Calculations on the band of the rock of CH2 bonded to two C (mixed with the rock of CH3 bonded to C; one mode per cell) at the reacting site before the step O-Ru(EtCp)* + N2H4 → O-Ru(NHNH2)* + EtCpH (earlier: Ru(EtCp)(dmpd) binds at O-H and loses dmpd as Hdmpd; dmpd = 2,4-dimethylpentadienyl) on α-cristobalite SiO2(101) with 4.9 single silanols per nm² (1.6 nm² cell) with rev-vdW-DF2 (remark: not checked against measurements) yield an absolute IR intensity A per cell (E-field perpendicular to the surface) of 2.0 km/mol.

Calculations on the recoil ejection of HfBr2 from the surface of a-HfO<sub>2</sub> with OH at 6.7 per nm², then bromine-substituted (Br for OH, 6.7 per nm²) (simulated at 0 K in a 1.19 nm² cell, one trajectory: HfBr<sub>2</sub> (2 Hf-O and 1 Hf-Br bonds to the surface, Hf 2.07 Å below the highest atom) kicked as a whole along the outward normal with 11.31 eV, the departing fragment being the kicked atoms plus any ligands held on them, less any that have broken away) with r²SCAN molecular dynamics (remark: may be off, as the trajectory didn't conserve energy well; a learned potential made the glass) yield a maximum restoring force on the departing fragment of 5.24 eV/Å and a rise of the leaving fragment at the point of greatest force pulling it back of 1.76 Å.